DFT results

1. CdIn2S2Se2 in C2, neutral Cd vacancy, 35-atom cell: r2SCAN meta-GGA avg. 1NN radial relaxation around the defect (+ outward, − inward) -0.303 angstrom, largest displacement of a host atom 0.586 angstrom
2. monoclinic AlGaTe3 in Cc: GGA-PBEsol hole effective mass (harmonic mean over directions) 0.256 m_0
3. trigonal Ba3Nb4O15Sr2 in P3m1: r2SCAN meta-GGA (remark: doubtful: the cell and its end members may not have kept one structure) energy of mixing ΔE_mix (reference states: Ba5Nb4O15 and Sr5Nb4O15, both in space group P-3m1) 9.592 meV/atom
4. monoclinic CdCu2S2SiTe2 in C2, I at the Te position (I_Te), 1 of 8 replaced: HSE06 hybrid DFT theoretical largest gap near E_F 1.146 eV, theoretical energy of the lowest unoccupied state relative to the highest occupied state 0.000 eV
5. monoclinic HfSe4Te in C2/m, 2D sheet, 1 layer thick: rVV10 hole effective mass (harmonic mean over directions) 0.271 m_0
6. trigonal ordered Hf0.25Zr0.5Ti0.25Se2 in P3m1: r2SCAN+D3(BJ) theoretical largest gap near E_F 0.276 eV, theoretical energy of the lowest unoccupied state relative to the highest occupied state 0.276 eV
7. Zn3SSe2 in Cm, Te substituting for Se (site 1 of 4), 1 in 12: GGA-PBEsol energy of substitution 0.8 eV
8. tetragonal Ag3AsS4 in I-42m: r2SCAN+D3(BJ)-ATM (remark: doubtful) hole effective mass (harmonic mean over directions) 0.906 m_0
9. trigonal CGa6Ta10 in P-31m, neutral O at an interstitial site (O_i), 34-atom supercell: r2SCAN+D3(BJ) density of states within about 0.4 eV of the Fermi energy 0.311 states/eV per atom
10. CdGeK2Se4, (100) slab, about 8 Å thick, orientation given in the ordered crystal's axes, with tellurium in place of the outermost selenium: r2SCAN meta-GGA E_vac − E_CBM 3.6 eV
11. orthorhombic ordered Mg0.2Zn0.8Se0.8Te0.2 in Imm2, (010) surface plane, 6.1 Å thick: HSE06 hybrid DFT ionization potential (IP) 5.8 eV
12. trigonal Fe3La2 in P-3m1, (10-10) surface plane, 7.0 Å thick: GGA-PBEsol density of states within about 0.2 eV of the Fermi energy 1.185 states/eV per atom, spin polarization ratio near the Fermi energy 20.37 %, maximum atom-resolved spin moment 1.720 Bohr magnetons
13. tetragonal Hf5N4 in I4/m, (101) surface plane, 11.5 Å thick: GGA-PBEsol work function Φ 3.4 eV
14. tetragonal Al4Ir2NiRu in P4mm, Cu at the Ir position (Cu_Ir) (14-fold site), 1 of 8 replaced: AM05 density of states within about 0.4 eV of the Fermi energy 0.325 states/eV per atom
15. SnGe3Te4 in R3m: r2SCANh theoretical largest gap near E_F 0.477 eV, theoretical energy of the lowest unoccupied state relative to the highest occupied state 0.477 eV
16. ZnInGeN3 in P21, Si substituting for Ge, 1 in 6: r2SCAN meta-GGA energy of substitution -2.4 eV